DFT results

When AlCrW2O8 [P2/c] (at 600 K) is calculated with r²SCAN+U, the cubic anharmonicity of the forces at classical thermal amplitudes as a percentage of the harmonic term is 20, the 100 × τ_4ph⁻¹/τ_total⁻¹ for heat-carrying modes is 6 and the percentage of lattice thermal conductivity from wave-like tunnelling is 15. When Cr1 Ge1 Se3 [#148] (T/K = 600) is calculated with r²SCAN+rVV10, the cubic anharmonicity of the forces at classical thermal amplitudes as a percentage of the harmonic term is 23, the 100 × τ_4ph⁻¹/τ_total⁻¹ for heat-carrying modes is 7 and the percentage of lattice thermal conductivity from wave-like tunnelling is 2.